Task: estimate the r2SCAN+rVV10 result for the band of the wag of CH2 bonded to C and two Mo (mixed with the wag of CH2 bonded to C and three Mo; one mode per cell) at the reacting site after the step Et* → CH2=CH2* + H* (earlier: Et is adsorbed alone) on pristine Mo(110) (1.1 nm² supercell) (remark: the product may have lower forms).
Answer: share of the named motion in the band 44 %

Task: estimate the r2SCAN+rVV10 result for the band of the skeletal bend at N bonded to two C, Ru and Ti (mixed with the Ti-N stretch of N bonded to two C, Ru and Ti; the higher in wavenumber of 2 such; one mode per cell) at the reacting site after the step Ti(NMe2)4 → Ti(NMe2)3* + NMe2* on (2×2)-O/Ru(0001), 0.25 ML in hcp hollow sites (1.0 nm² supercell) (remark: the product may have lower forms).
Answer: share of the named motion in the band 30 %

Task: estimate the r2SCAN+rVV10 result for the band of the bend of OH bonded to Si (mixed with the Si-O stretch of OH bonded to Si; motion of the slab's own bonds; one mode per cell) at the reacting site after the step O-HfCl3* + H → O-HfCl2* + HCl (earlier: HfCl4 binds at O-H and loses Cl as HCl) on SiO2(101) (α-cristobalite, 4.9 single silanols/nm²) (1.6 nm² supercell) (remark: the product may have lower forms).
Answer: share of the named motion in the band 43 %

Q: What does r2SCAN+rVV10 give for the band of the twist of NH2 bonded to Al and Hf (mixed with the wag of NH2 bonded to Al and Hf; one mode per cell) at the reacting site before the step N-H* + N-Hf(NH2)3* → (N)2Hf(NH2)2* + NH3 (earlier: HfCl4 binds at N-H and loses Cl as HCl, then NH3 replaces the grafted group's Cl with NH2, releasing HCl (three times)) on AlN(10-10), with one NH2 on each top Al and one H on each top N (0.9 nm² cell)?
A: The share of the named motion in the band is 33 %.

Task: estimate the r2SCAN+rVV10 result for the band of the Si-Si stretch of SiH3 bonded to Si (mixed with the motion of the slab's own bonds; one mode per cell) at the reacting site after the step SiH3CH3(g) → SiH3* + CH3* (at two bonded surface atoms (bare Si and bare Si)) on otherwise H-covered Si(110) (1.3 nm² cell) (remark: the product may have lower forms; less sure, as it couples to atoms that were held).
Answer: share of the named motion in the band 67 %

Q: What does r2SCAN+rVV10 give for the band of the Hf-Cl stretch of Cl bonded to Hf (mixed with the Hf-O stretch of O bonded to Hf and three Zr; one mode per cell) at the reacting site after the step O-H* + O-HfCl3* → (O)2HfCl2* + HCl (earlier: HfCl4 binds at O-H and loses Cl as HCl) on hydroxylated monoclinic ZrO2(-111) slab carrying 4.5 bridging OH groups per square nanometer (1.3 nm² supercell) (remark: the product may have lower forms; less sure, as it couples to atoms that were held)?
A: The share of the named motion in the band is 52 %.

Q: What does r2SCAN+rVV10 give for the band of the rock of CH3 bonded to Al (the higher in wavenumber of 2 such; 2 modes per cell) at the reacting site after the step O-SiMe3* + AlMe3 → O-AlMe2* + SiMe4 (earlier: SiMe3(NMe2) binds at O-H and loses NMe2 as HNMe2) on hydroxylated α-Al2O3(0001), with 15.3 bridging OH per nm² (1.4 nm² cell) (remark: the product may have lower forms)?
A: The share of the named motion in the band is 50 %.

Task: estimate the r2SCAN+rVV10 result for the band of the Ga-O stretch of O bonded to Ga and W (mixed with the W-O stretch of O bonded to Ga and W; one mode per cell) at the reacting site after the step O-WF5* + H2O → O-WF4(OH)* + HF (earlier: WF6 binds at O-H and loses F as HF) on amorphous InGaZnO4 slab bearing 6.9 OH per square nanometer of surface (1.2 nm² supercell) (remark: one small patch, and a learned potential made the glass; the product may have lower forms; less sure, as it couples to atoms that were held).
Answer: share of the named motion in the band 72 %

Q: What does r2SCAN+rVV10 give for the band of the bend of CH bonded to two C and Ir (mixed with the C-C stretch of CH bonded to two C and Ir; the 2nd highest in wavenumber of 6 such; one mode per cell) at the reacting site after the step RuCp2 → Ru(C5H5)* + C5H5* on p(2×2)-O on Ir(111) at a quarter monolayer in fcc hollows (1.0 nm² supercell) (remark: the product may have lower forms)?
A: The share of the named motion in the band is 54 %.

Task: estimate the r2SCAN+rVV10 result for the band of the twist of CH2 bonded to C and N (mixed with the rock of CH3 bonded to C; the lower in wavenumber of 2 such; one mode per cell) at the reacting site before the step N-Hf(NH2)(NEtMe)2* + NH3 → N-Hf(NH2)2(NEtMe)* + HNEtMe (earlier: Hf(NEtMe)4 binds at N-H and loses NEtMe as HNEtMe, then NH3 replaces the grafted group's NEtMe with NH2, releasing HNEtMe) on β-Si3N4(0001) with NH2 and NH coverages of 6.0 and 6.0 nm⁻² (1.5 nm² supercell).
Answer: share of the named motion in the band 75 %

Task: estimate the r2SCAN+rVV10 result for the band of the skeletal bend at S bonded to C and three O (mixed with the bend of OH bonded to two Hf; the higher in wavenumber of 2 such; 4 modes per cell) at the reacting site after the step OH* + MeSO3H → O3SMe* + H2O on hydroxylated monoclinic HfO2(-111) with terminal and bridging OH densities of 2.3 and 2.3 nm⁻² respectively (1.3 nm² supercell) (remark: the product may have lower forms).
Answer: share of the named motion in the band 47 %